DFT results

At the RPBE level, interstitial boron (B) at the metastable coincident interface between N-terminated WC-type TaN(0001) and Al-terminated θ-CuAl2(001) (one solute per 1.08 nm² of interface, lattice-matched at 3:15 surface cells with a 15° twist, mismatch strain of 0.1% and -3.7% taken up by TaN) (remark: not checked against measurements; an idealized interface, with no sites tried inside the TaN; the clean interface may be only metastable; a lower structure may exist) shows a segregation energy from an interstitial site in bulk CuAl2 (negative if bound) (most stable site) of -0.48 eV.